Simulation summary

The (1 0 1) surface plane of tetragonal Pt-Au-Sn compound PtAuSn₄ (space group P4/mmm) (3.8-Å-thick slab) was studied in r2SCAN, where its γ_surf equals 0.5 J/m2. The (1 0 0) surface plane of orthorhombic GaB₂As₂Sb (space group Imm2) (5.3-Å-thick slab) was studied in r2SCAN, where its γ_surf equals 0.8 J/m2. The (0 1 0) surface plane of monoclinic Ag₂CdSiS₃Se (space group Cm) (3.9-Å-thick slab) was studied in r2SCAN+rVV10, where its γ_surf equals 0.5 J/m2. The (112̄0) surface plane of trigonal Ca₂TeCl₂ (space group P3̄m1) (9.0-Å-thick slab) was studied in HSE03 (remark: doubtful: it includes the strain energy of another functional's geometry), where its γ_surf equals 0.4 J/m2. Within PBEsol, the (1 0 0) surface plane of xenotime-type holmium arsenate (10.6-Å-thick slab) (remark: doubtful: the cells may be in different spin or electronic states, so their differences needn't come from the stated change) is found to have a γ_surf of 0.3 J/m2. Within MS1, the (1 0 0) surface plane of tetragonal sodium silver chloride NaAg₂Cl₃ (space group I4/mmm) (5.8-Å-thick slab) (remark: doubtful: it includes the strain energy of another functional's geometry) is found to have a γ_surf of 0.3 J/m2. Within PBEsol, the (1 1 0) surface plane of tetragonal Rh-Co-Ga compound RhCo₄Ga₅ (space group P4/mmm) (8.2-Å-thick slab) is found to have a γ_surf of 1.6 J/m2. The (0 1 0) surface plane of triclinic In₂Al₂AsSb₃ (space group P1) (8.8-Å-thick slab) was studied in optPBE-vdW (remark: doubtful: it includes the strain energy of another functional's geometry), where its γ_surf equals 0.5 J/m2. The (101̄0) surface plane of trigonal Ta-Mo compound TaMo₅ (space group P3̄m1) (7.7-Å-thick slab) was studied in HSE06 (remark: doubtful: it includes the strain energy of another functional's geometry), where its γ_surf equals 3.4 J/m2. Within HSE06, the (112̄0) surface plane of trigonal InAl₃N₂As₂ (space group P3m1) (9.1-Å-thick slab) (remark: doubtful: it includes the strain energy of another functional's geometry) is found to have a γ_surf of 0.3 J/m2. Within PBEsol, the (1 1 0) surface plane of orthorhombic calcium yttrium selenide CaY₂Se₄ (space group Imma) (14.5-Å-thick slab) is found to have a γ_surf of 0.4 J/m2. The (1 1 0) surface plane of orthorhombic Au-Cu compound AuCu₃ (space group Pmmm) (8.6-Å-thick slab) was studied in EAM (force field), where its γ_surf equals 1.3 J/m2. The (1 0 0) surface plane of tetragonal TiCuGeSi (space group P4/nmm) (7.2-Å-thick slab) was studied in r2SCAN, where its γ_surf equals 2.0 J/m2. Within SG4, the (1 1 0) surface plane of tetragonal Ca-Mg-Y compound CaMg₂Y₃ (space group P4/mmm) (10.6-Å-thick slab) (remark: doubtful: it includes the strain energy of another functional's geometry) is found to have a γ_surf of 0.9 J/m2. Within r2SCAN, the (1 1 0) surface plane of tetragonal Mg-Sc-Ni compound MgScNi (space group P4/mmm) (9.0-Å-thick slab) is found to have a γ_surf of 1.2 J/m2. Within PET-OMat-S (machine-learned potential), the (0 1 0) surface plane of orthorhombic molybdenum nickel phosphide MoNiP (space group Pnma) (10.9-Å-thick slab) is found to have a γ_surf of 2.1 J/m2. Within PET-OMAD-S (machine-learned potential), the (0 0 1) surface plane of orthorhombic Hf-Au-In compound HfAuIn (space group Cmcm) (6.8-Å-thick slab) is found to have a γ_surf of 1.3 J/m2. Within LDA, the (1 0 0) surface plane of orthorhombic ordered In₀.₆Al₀.₄Sb (space group Imm2) (9.0-Å-thick slab) (remark: doubtful: it includes the strain energy of another functional's geometry) is found to have a γ_surf of 0.6 J/m2. The (101̄0) surface plane of trigonal Au-Cu-In-Sn compound Au₃CuIn₂Sn₆ (space group P3̄m1) (11.4-Å-thick slab) was studied in r2SCAN+D3(BJ), where its γ_surf equals 0.7 J/m2. The (1 1 0) surface plane of orthorhombic Y-Pd-Ga compound YPd₂Ga (space group Pnma) (7.6-Å-thick slab) was studied in HSE06 (remark: doubtful: it includes the strain energy of another functional's geometry), where its γ_surf equals 1.3 J/m2. The (1 1 0) surface plane of cubic Cr-Ir-Al compound CrIrAl₂ (space group Fm3̄m) (8.5-Å-thick slab) was studied in HSE06 (remark: doubtful: it includes the strain energy of another functional's geometry), where its γ_surf equals 1.7 J/m2. The (101̄0) surface plane of trigonal Hg-Bi compound HgBi₂ (space group P3̄m1) (3.9-Å-thick slab) was studied in r2SCAN+D3(BJ)+SOC, where its γ_surf equals 0.4 J/m2. Within r2SCAN, the (101) surface of La2YSb2 (space group P4/mbm) (7.7 Å film) (remark: doubtful: it includes the strain energy of another functional's geometry) is found to have a γ_surf of 1.1 J/m2. Within HSEsol, the (112̄0) surface plane of rhombohedral cesium actinium sulfide CsAcS₂ (space group R3̄m) (4.4-Å-thick slab) (remark: doubtful: it includes the strain energy of another functional's geometry) is found to have a γ_surf of 0.5 J/m2. The (0 0 1) surface plane of orthorhombic Ti-Au-Zn compound TiAu₂Zn₂ (space group Cmcm) (6.5-Å-thick slab) was studied in HSE06 (remark: doubtful: it includes the strain energy of another functional's geometry), where its γ_surf equals 1.3 J/m2. Within LDA, the (112̄0) surface plane of trigonal indium tin telluride InSn₂Te₃ (space group P3̄m1) (6.6-Å-thick slab) (remark: doubtful: it includes the strain energy of another functional's geometry) is found to have a γ_surf of 0.5 J/m2. The (0 0 1) surface plane of tetragonal Fe-Pt-Ni compound Fe₂Pt₂Ni₃ (space group I4/mmm) (12.4-Å-thick slab) was studied in PBEsol, where its γ_surf equals 2.9 J/m2. The (1 1 0) surface plane of orthorhombic Pd-In-Sn compound Pd₃InSn₂ (space group Cmcm) (12.2-Å-thick slab) was studied in r2SCAN+SOC (remark: doubtful: it includes the strain energy of another functional's geometry), where its γ_surf equals 1.1 J/m2. Within HSE06, the (1 1 0) surface plane of orthorhombic gallium vanadate (GaVO₄) (space group Cmcm) (4.6-Å-thick slab) is found to have a γ_surf of 0.7 J/m2. The (11-20) surface of KGdS2 (space group R-3m) (8.1 Å film) was studied in r2SCAN, where its γ_surf equals 0.7 J/m2. Within LDA, the (3 1 1) surface plane of cubic polonium (Po) (space group Pm3̄m) (6.0-Å-thick slab) (remark: doubtful: it includes the strain energy of another functional's geometry) is found to have a γ_surf of 0.5 J/m2. The (110) surface of LiZrPtGa (space group F-43m) (8.9 Å film) was studied in HSE12 (remark: doubtful: it includes the strain energy of another functional's geometry), where its γ_surf equals 1.9 J/m2.